crystal  space group  case  functional  remark  result
ZnGeO3  Amm2  -  GGA-PBEsol  -  Voigt–Reuss–Hill shear modulus 37.17 GPa; Young's modulus E in the Hill approximation 99.13 GPa; Poisson's ratio νH in the Hill approximation 0.334; longitudinal acoustic velocity (polycrystalline average) 5.868 km/s; polycrystalline transverse sound velocity 2.933 km/s; Debye temperature from elastic wave velocities 403.6 K
BaFLuTe2  P4/mmm, No. 123  -  GGA-PBEsol  -  Voigt–Reuss–Hill shear modulus 29.91 GPa; Young's modulus E in the Hill approximation 75.41 GPa; elastic stiffness constant C11 111.8 GPa; elastic stiffness constant C12 25.55 GPa; elastic stiffness constant C13 13.79 GPa
Al4CoNiRu2  P4mm, No. 99  -  PET-OMat-S (machine-learned potential)  -  Voigt–Reuss–Hill shear modulus 95.56 GPa; Young's modulus E in the Hill approximation 242.7 GPa; elastic stiffness constant C11 257.6 GPa; elastic stiffness constant C12 135.5 GPa; elastic stiffness constant C13 125.3 GPa; elastic stiffness constant C33 297.2 GPa
Co4Ti3  I4/mmm, No. 139  -  SevenNet-l3i5 (machine-learned potential)  doubtful: it relaxed to a cell whose proportions differ from the given one's by over 8%  Voigt–Reuss–Hill shear modulus 62.32 GPa; Young's modulus E in the Hill approximation 171.2 GPa; elastic stiffness constant C11 272.6 GPa; elastic stiffness constant C12 193.8 GPa; elastic stiffness constant C13 197.9 GPa; elastic stiffness constant C33 302.6 GPa
MgNi8  I4/mmm  -  MACE-MPA-0 (machine-learned potential)  -  Voigt–Reuss–Hill shear modulus 74.39 GPa; Young's modulus E in the Hill approximation 193.3 GPa; elastic stiffness constant C11 279.7 GPa; elastic stiffness constant C12 66.32 GPa; elastic stiffness constant C13 130.9 GPa; elastic stiffness constant C33 227.2 GPa
AuCa2Zn2  Immm, No. 71  -  PET-OMat-S (machine-learned potential)  -  Voigt–Reuss–Hill shear modulus 17.78 GPa; Young's modulus E in the Hill approximation 47.19 GPa; Poisson's ratio νH in the Hill approximation 0.327; longitudinal acoustic velocity (polycrystalline average) 3.431 km/s; polycrystalline transverse sound velocity 1.740 km/s; Debye temperature from elastic wave velocities 204.0 K
S5SeTeZn7  R3m, No. 160  -  Stillinger-Weber (force field)  -  Voigt–Reuss–Hill shear modulus 34.40 GPa; Young's modulus E in the Hill approximation 92.57 GPa; elastic stiffness constant C11 165.4 GPa; elastic stiffness constant C12 84.33 GPa; elastic stiffness constant C13 68.48 GPa; elastic stiffness constant C33 133.8 GPa
IrPdSr  Imma, No. 74  on the lattice of SrIrNi  SevenNet-0 (machine-learned potential)  -  Voigt–Reuss–Hill shear modulus 49.09 GPa; Young's modulus E in the Hill approximation 134.9 GPa; Poisson's ratio νH in the Hill approximation 0.374; longitudinal acoustic velocity (polycrystalline average) 4.568 km/s; polycrystalline transverse sound velocity 2.050 km/s; Debye temperature from elastic wave velocities 261.2 K